{"compound": "low-density non-crystalline InGaZnO4 (mass density 5.53 g/cm³)", "system": "defect-free", "method": "HSE06 on r²SCAN geometries", "remark": "such values missed their lab check; a learned potential made the glass", "mean size of the quadrupole coupling C_Q of ⁶⁷Zn (highest of 8 quenched samples) [MHz]": 27.7, "scatter (1σ) of the mean size of the quadrupole coupling C_Q of ⁶⁷Zn (over 8 quenched samples) [MHz]": 1.9, "mean size of the quadrupole coupling C_Q of ⁷¹Ga (mean over 8 quenched samples) [MHz]": 16.9, "mean size of the quadrupole coupling C_Q of ⁷¹Ga (lowest of 8 quenched samples) [MHz]": 15.1, "mean size of the quadrupole coupling C_Q of ⁷¹Ga (highest of 8 quenched samples) [MHz]": 18.2, "scatter (1σ) of the mean size of the quadrupole coupling C_Q of ⁷¹Ga (over 8 quenched samples) [MHz]": 1.0}